compound, symmetry, system, theory, remark, result
Ti5AuIn4, "P4/mmm, No. 123", "(101) surface, 11.7 Å thick", DFT-r2SCAN, -, γ_surf 1.66 J m⁻²
GaAl4BN6, "P3, No. 143", "carbon atom occupying a nitrogen lattice site (C_N) (site 1 of 4), 1/18 substitution", rSCAN, -, calculated widest gap in the density of states around EF 3.484 eV; calculated ε(lowest unoccupied) − ε(highest occupied) 0.000 eV
ZrOTe, "P4/nmm, No. 129", "selenium atom occupying a tellurium lattice site (Se_Te), 1/8 substitution", DFT (LDA), doubtful: it includes the strain energy of another functional's geometry, substitution energy E_sub -0.71 eV
InSn3Se4, "P4/mmm, No. 123", -, BEEF-vdW, -, N(E) within ~0.2 eV of EF 0.204 states/eV per atom
TaO2, "I41/a, No. 88", "scandium atom occupying a tantalum lattice site (Sc_Ta), 1/8 substitution", vdW-DF-cx, doubtful: it includes the strain energy of another functional's geometry, substitution energy E_sub -2.95 eV
MnFeCo3Ni3, "Pmmm, No. 47", "lithium atom occupying a manganese lattice site (Li_Mn), 1/4 substitution", DFT-r2SCAN, -, lattice constant a 3.526 Å; b lattice parameter 3.612 Å; lattice constant c 6.978 Å; mean distance between the dopant and its 12 nearest neighbours 2.506 Å; per-atom volume change ΔV/V0 -0.718 %
Ti3Nb3Ge2Si, "P-62m, No. 189", -, DFT-PBEsol, -, mean atomic volume 15.9 Å³ per atom
Ta5Mo, "P-3m1, No. 164", "tungsten atom occupying a molybdenum lattice site (W_Mo), 1/6 substitution", MACE-MPA-0 (machine-learned potential), -, substitution energy E_sub 0.11 eV